DFT results

Calculations on MnCu4Hg5 [P4/mmm, #123] with OFR2 yield a net magnetization of 0.41 μB/atom.
With GGA-PBEsol, we obtain for RuFeCo4 [Pmmm, #47] (keeping the RuFeIr4 lattice) a net magnetization of 1.65 μB/atom.